Simulation summary

compound & space group & system & functional & remark & result \\
\hline
the reaction Al(CH3CH(CH2)CH3)3F* + TiF3* → Al(CH3CH(CH2)CH3)2F* + Ti(CH3CH(CH2)CH3)F3* on Al-terminated γ-TiAl(110) & - & - & r2SCAN+rVV10//rev-vdW-DF2 & this method puts whole depositions too far uphill; the energy of spin polarization is rev-vdW-DF2's; the slab's lower magnetic state isn't used & reaction energy at infinite separation of the adsorbed species -1.07 eV \\
layer-doped antipolar Pbca HfO$_2$ (25% Zr on a cation basis, filling in turn neighboring cation planes whose normal is the polar phase's b axis) & - & fully relaxed Hf$_{24}$Zr$_8$O$_{64}$ supercell & PBEsol & - & shortest pseudocubic lattice parameter 4.999 angstrom; median of the three pseudocubic lattice parameters 5.052 angstrom; length of the longest pseudocubic cell edge 5.225 angstrom \\
amorphous Ta2O5 with 4.7 OH per nm² & - & reaction RuCpEt(CO)2 → Ru(C5H5)Et(CO)* + CO (RuCpEt(CO)2 = dicarbonyl(cyclopentadienyl)(ethyl)ruthenium), 1.27 nm² cell & r2SCAN+rVV10 & one patch of a glass that a learned potential made; the saddle may be that of another motion; the slab has a lower form & Ru–O separation at the saddle point for the bond that forms 2.23 angstrom; d$_{TS}$(Ru–C) of the bond cleaved in the reaction 3.31 angstrom; lower bound on the imaginary frequency of the transition state 80 1/cm \\
NiSi & Pnma & Cl trapped at a vacancy of Si & r2SCAN+rVV10 on rescaled r2SCAN geometries & not checked against measurements; the small cell strains the interstitial, raising its energy & common logarithm of the vacancy content per matrix atom that puts half of the Cl in Cl–vacancy complexes at 100 °C -55.0; common logarithm of the vacancy content per matrix atom that puts half of the Cl in Cl–vacancy complexes at 400 °C -30.5; common logarithm of the vacancy content per matrix atom that puts half of the Cl in Cl–vacancy complexes at 800 °C -19.2 \\
amorphous In-Ga-Zn oxide (In:Ga:Zn = 5:1:3) & - & In atom (bonded to 5 O and 1 H; to 5 O without the defect; 2.29 Å from the defect) at interstitial H (charge -1; as H on metal; nearest metals In at 2.0 Å, In at 2.1 Å, In at 2.3 Å, Zn at 2.8 Å and Ga at 3.4 Å) & r2SCAN & such values missed their lab check, which had only other elements; a learned potential made the glass; usually not the lowest form at this charge & ¹¹⁵In NMR quadrupolar coupling parameter C_Q -157 MHz; η$_Q$ 0.62 \\
gaseous SnH2(thf) & - & name: dihydrido(tetrahydrofuran)tin & ωB97M-V//ωB97X-D3(BJ) & - & Sn-centred 5p character of the orbital holding the additional electron in the fragmented anion 99 %; rms radius of the added electron's orbital after fragmentation of the anion 2.2 angstrom \\
gas-phase reaction Se(NEtMe)2 → Se(NHMe)(NEtMe) + C2H4 & - & - & transition-state theory on ωB97M(2)//PBE0-D3(BJ) & not checked against measurements & log10[k∞(200 °C)/s⁻¹] -17.2; log10[k∞(300 °C)/s⁻¹] -11.8; log10[k∞(400 °C)/s⁻¹] -8.1 \\
amorphous form of In$_2$O$_3$ & - & In atom (bonded to 5 O at 2.10 to 2.18 Å), no defects, quench #4 & r2SCAN & such values missed their lab check, which had only other elements; a learned potential made the glass; the sign means little, as η is near 1 & ¹¹⁵In NMR quadrupolar coupling parameter C_Q 170 MHz; η$_Q$ 0.96 \\
wz-AlN:Mg,Zr with 25% Mg and 25% Zr as percentages of all cation sites & - & unstressed, disorder represented by a single Al$_{24}$Mg$_{12}$Zr$_{12}$N$_{48}$ quasirandom cell & r2SCAN & the same calculation in r2SCAN+rVV10 missed its lab check & piezoelectric coupling coefficient k$_t$^2 29.3 % \\
amorphous mixed oxide of indium, gallium and zinc in the atomic proportions 1:1:2 & - & O atom (bonded to 1 Ga and 3 Zn; 2.94 Å from the defect) at an O vacancy holding one H (charge -1; as H on metal; the missing O was bonded to 1 In and 2 Zn; nearest metals Zn at 1.6 Å, Zn at 1.9 Å, In at 2.0 Å, Zn at 3.0 Å and Zn at 3.1 Å) & LAK on r2SCAN geometries & such values missed their lab check; a learned potential made the glass; it may ionize in a larger cell; metals trap two of the electrons, and in HSE06 such forms are almost never as stable as charge +1 & ¹⁷O quadrupole coupling C_Q (eQV_zz/h) -1.07 MHz \\
fourth transition state in the aqueous cleavage of the Si-Si bond of Si(SiH3)F2-SiH3 (a cluster model of silicon) by HF2⁻ & - & 3 further explicit waters, etchant at 1 mol/L, associative path; at this point: 2 H transfers & B3LYP-D4/C-PCM & - & Si–Si_LG distance (LG: leaving group) 5.815 angstrom; imag. freq. (abs. value) 689 1/cm \\
B11 ZrAg & P4/nmm & structure optimized with r2SCAN & r2SCAN + spin-orbit coupling + Boltzmann transport with a constant relaxation time & the same calculation in r2SCAN missed its lab check on Hall coefficients for a constant mean free path; a component's sign depends on the scattering that is assumed & initial slope dρ_H/dB of the ordinary Hall resistivity for B ∥ a at 295 K (negative if electron-like) 1.01 ×10⁻¹⁰ m³/C; low-field ordinary R$_H$ (295 K, H ∥ c) 1.02 ×10⁻¹⁰ m³/C; direction-averaged ordinary low-field Hall coefficient R$_H$ at 295 K (negative for electrons) 1.01 ×10⁻¹⁰ m³/C \\
monoclinic HfO2(010) between Mo(110) electrodes & - & Mo atom (bonded to 13 Mo at 2.54 to 3.25 Å; 2.2 Å into the electrode from the electrode's outer plane) in a stack & LAK ΔSCF on r2SCAN geometries & atoms' shifts narrowly missed their lab check; one small model of the interface & Fermi-level-referenced Mo 3d5/2 binding energy (calibrated with one measured line) 228.17 eV; Mo 3d core-level shift (CLS) with respect to the mean line inside the electrode -0.01 eV \\
amorphous Ga-Zn oxide (Ga:Zn = 1:1) & - & O atom (bonded to 3 Ga at 1.85 to 1.89 Å) (the lower in coupling of 2 such), defect-free, quenched sample 1 & r2SCAN & such values missed their lab check; a learned potential made the glass & ¹⁷O quadrupole coupling C_Q (eQV_zz/h) 4.12 MHz; η$_Q$ 0.23 \\
a Si dangling bond (backed by three C) near the interface of SiO2 on 4H-SiC(11-20) & - & 0.8 Å into the 4H-SiC from interface 2, total charge +1, reaction: Si-H + H in a bond of the channel → bare Si + H2 & HISS & one path at one site in one model; an end point may not be fully relaxed; a higher saddle may be missing; more than one step, with one saddle converged; the path dips below its start; the same calculation in HSE06 missed its lab check & E$_a$,fwd 0.92 eV \\
the reaction SiBr2I* → SiBrI* + Br* on Si-terminated NbSi2(10-12) & - & - & r2SCAN+rVV10//rev-vdW-DF2 & the same calculation in rev-vdW-DF2 missed its lab check & barrier height from the adsorbed reactant to the transition state 0.26 eV \\